Computed values

| compound | space group | theory | electron effective mass [electron masses] |
|---|---|---|---|
| CeCrN2H | P4/mmm | r2SCAN meta-GGA | 0.78 |
| C8H6N2O | P21/c, #14 | r2SCAN+rVV10 | 4.90 |
| K3Pr2AcS6 | C2/m, #12 | r2SCAN+rVV10 | 0.59 |
| RbLiCdS2 | C2/m | r2SCAN+rVV10 | 0.30 |
| Tl2TiW3O12 | R-3m, #166 | r2SCAN meta-GGA | 1.30 |
| K3Ce2ZrSe6 | C2/m, #12 | r2SCAN+rVV10 | 0.86 |
| BiScO3 | Pnma, #62 | r2SCAN meta-GGA | 0.55 |
| Cs3CaMg2Br9 | P-3m1, #164 | r2SCAN+rVV10 | 0.35 |